HfSn2Se6 [R-3], sheet, 1 layer
functional: HISS
computed band gap: 1.47 eV

Cu4CoSn2S7 [C2]
functional: hybrid DFT (HSE06)
remark: not the ground state
formation energy: -0.53 eV/atom

Ga2Te5 [C2/m], sheet, 2 layers
functional: DFT (LDA)
ionization energy: 5.05 eV

Hf₂Zr₂S₅Te₃, 2D sheet
functional: DFT-PBEsol
density of states within about 0.4 eV of the Fermi level: 0.165 states/eV per atom

Sc₃BC₃(110) [P4/mmm], t_film = 9.3 Å
functional: DFT (LDA)
remark: doubtful: it includes the strain energy of another functional's geometry
surface energy: 1.52 J/m2

Zn₅S₂SeTe₂(100) [I4̄m2], t_film = 4.0 Å
functional: r2SCAN+rVV10
computed band gap: 2.09 eV

monoclinic ferric arsenate, Ni-for-Fe substitution, on 1 of 8 sublattice sites
functional: r2SCAN+rVV10
remark: not the ground state; doubtful: a missing or small moment may come from starting with too little spin, or none
net spin moment of the cell: 36 μB

ZrSnPt3Se10 [P3m1]
functional: optB86b-vdW
density of states within about 0.4 eV of the Fermi level: 0.193 states/eV per atom

H₂Ti₆O₁₃ [C2/m], neutral vacant Ti site (site 3 of 3), 42-atom supercell, elemental reference states
functional: DFT (r2SCAN)
remark: doubtful: two programs disagree under PBEsol
formation energy: 13.62 eV

InAl5 [P4/mmm], (110) surface, 4.2 Å film
functional: DFT (r2SCAN)
surface energy: 0.89 J/m2

Ni3InBi [P-6m2]
functional: DFT-PBEsol
bulk modulus: 128 GPa

purple plague (AuAl₂) [Fm3̄m], Sn-for-Au substitution, 12.5% Sn-doped
functional: r2SCAN+D3(BJ)-ATM
density of states within about 0.4 eV of the Fermi level: 0.218 states/eV per atom

BaCaAsF, (101)-oriented film, ca. 8 Å thick, in the ordered crystal's own setting
functional: EV93
computed smallest direct gap: 1.312 eV

ZrMoSe₄, P-for-Se substitution (next to 2 Mo and 1 Zr) in a sheet, on 1 of 24 sublattice sites
functional: DFT (r2SCAN)
lattice constant a: 3.543 Å
lattice constant b: 12.22 Å
height between the outermost atoms: 3.432 Å
change in area per atom: 1.325 %

Ga₄NP₂As [P4̄m2], Sn-for-P substitution, on 1 of 8 sublattice sites
functional: DFT (r2SCAN)
substitution energy: 2.50 eV

SrCa₄Au₂(001) [P2₁/m], t_film = 8.1 Å
functional: DFT (r2SCAN)
work function: 2.56 eV